Mn(H2PO4)2·2H2O (P21/c): theory against experiment

Density. Calculations give 2.47 g/cm³ with r2SCAN+U+rVV10. Experiment gives 2.4 g/cm³.